First-principles data

regular C-C bond with added H and OH near the interface of SiO2 on the polar faces of 4H-SiC (model 4), 1.1 Å inside 4H-SiC from interface 1, SiO2/4H-SiC on the (0001) Si face by HSE06 hybrid DFT (remark: one site in one model; the defect moves or rebonds away from this site; its depth differs with its charge) -> M_tot (spin) for charge state +1 1 μ_B, Hirshfeld spin population of the most spin-polarized atom, C, charge state +1 0.44 μ_B